First-principles data

TlCrTeO6 in P-31c | Meep, on r2SCAN+U with the gap of HSE06 | WGP extinction ratio at 365 nm 3.6 dB | WGP transmittance at 365 nm 89 %
ScIrSb in F-43m | Meep, on r2SCAN | WGP extinction ratio at 365 nm 33.1 dB | WGP transmittance at 365 nm 64 %
Mn2Pt5Ga in Pbam | Meep, on r2SCAN | WGP extinction ratio at 365 nm 29.6 dB | WGP transmittance at 365 nm 66 %
ThFe2Ge2 in I4/mmm | Meep, on r2SCAN | WGP extinction ratio at 365 nm 28.6 dB | WGP transmittance at 365 nm 65 %
Au2V2O7 in C2/c, gap: own, wavelength: 365, period: 100, width: 30, height: 150 | Meep, on r2SCAN+U | WGP extinction ratio at 365 nm 8.1 dB | WGP transmittance at 365 nm 80 %
Sc5SbTe4 in R-3m | Meep, on r2SCAN+rVV10 | WGP extinction ratio at 365 nm 19.6 dB | WGP transmittance at 365 nm 69 %
Fe2WO6 in Pbcn, gap: own, wavelength: 365, period: 100, width: 30, height: 150 | Meep, on r2SCAN+U | WGP extinction ratio at 365 nm 16.1 dB | WGP transmittance at 365 nm 74 %
Nd2Rh4Sn3 in Cmce | Meep, on r2SCAN | WGP extinction ratio at 365 nm 26.8 dB | WGP transmittance at 365 nm 65 %
MgGa in I41/a | Meep, on r2SCAN | WGP extinction ratio at 365 nm 30.4 dB | WGP transmittance at 365 nm 80 %
SrBiMn2O6 in I4mm | Meep, on r2SCAN | WGP extinction ratio at 365 nm 4.9 dB | WGP transmittance at 365 nm 88 %
BaTlPb2 in P4/mmm | Meep, on r2SCAN | WGP extinction ratio at 365 nm 16.1 dB | WGP transmittance at 365 nm 64 %
GdCuSi2 in Cmcm | Meep, on r2SCAN | WGP extinction ratio at 365 nm 30.2 dB | WGP transmittance at 365 nm 66 %
Li7W5O16 in P1 | Meep, on r2SCAN+U with the gap of HSE06 | WGP extinction ratio at 365 nm 3.7 dB | WGP transmittance at 365 nm 88 %
Sc6NiTe2 in P-62m | Meep, on r2SCAN+rVV10 | WGP extinction ratio at 365 nm 24.8 dB | WGP transmittance at 365 nm 65 %
BaMn2As2 in I4/mmm | Meep, on r2SCAN with the gap of HSE06 | WGP extinction ratio at 365 nm 29.9 dB | WGP transmittance at 365 nm 65 %
LaSc4Cu5 in P4/mmm | Meep, on r2SCAN | WGP extinction ratio at 365 nm 22.6 dB | WGP transmittance at 365 nm 65 %
Ca2Mn3O8 in C2/m | Meep, on r2SCAN+U with the gap of HSE06 | WGP extinction ratio at 365 nm 0.4 dB | WGP transmittance at 365 nm 96 %
MoF3 in R-3c | Meep, on r2SCAN with the gap of HSE06 | WGP extinction ratio at 365 nm 0.0 dB | WGP transmittance at 365 nm 96 %
half-Heusler TiFeSb | Meep, on r2SCAN+rVV10 | WGP extinction ratio at 365 nm 42.3 dB | WGP transmittance at 365 nm 62 %
CoSnF6 in R-3 | Meep, on r2SCAN with the gap of HSE06 | WGP extinction ratio at 365 nm 0.0 dB | WGP transmittance at 365 nm 97 %
UNi2Si2 in I4/mmm | Meep, on r2SCAN | WGP extinction ratio at 365 nm 23.0 dB | WGP transmittance at 365 nm 67 %
YMgCo2Ni2 in Imm2 | Meep, on r2SCAN | WGP extinction ratio at 365 nm 23.6 dB | WGP transmittance at 365 nm 65 %
Cu2VO3(AsO4) in Cc | Meep, on r2SCAN+U with the gap of HSE06 | WGP extinction ratio at 365 nm 0.0 dB | WGP transmittance at 365 nm 96 %
MnCu3 in Pm-3m | Meep, on r2SCAN | WGP extinction ratio at 365 nm 25.1 dB | WGP transmittance at 365 nm 70 %
Sc4SiTe3 in Pm-3m | Meep, on r2SCAN+rVV10 | WGP extinction ratio at 365 nm 20.5 dB | WGP transmittance at 365 nm 67 %
LaCuIn in P-62m | Meep, on r2SCAN+rVV10 | WGP extinction ratio at 365 nm 24.7 dB | WGP transmittance at 365 nm 65 %
ThCr2Si2-type SrPd2Sb2 | Meep, on r2SCAN | WGP extinction ratio at 365 nm 17.9 dB | WGP transmittance at 365 nm 63 %
Li3Cu2W4O16 in P1 | Meep, on r2SCAN+U with the gap of HSE06 | WGP extinction ratio at 365 nm 4.0 dB | WGP transmittance at 365 nm 85 %
CrCoSi2 in P21 | Meep, on r2SCAN | WGP extinction ratio at 365 nm 30.4 dB | WGP transmittance at 365 nm 65 %
Dy2Tl in Pmmn | Meep, on r2SCAN | WGP extinction ratio at 365 nm 27.8 dB | WGP transmittance at 365 nm 65 %
Ti2ZnN MAX phase | Meep, on r2SCAN | WGP extinction ratio at 365 nm 23.1 dB | WGP transmittance at 365 nm 65 %
MgRh3O6 in P2/m | Meep, on r2SCAN | WGP extinction ratio at 365 nm 23.7 dB | WGP transmittance at 365 nm 67 %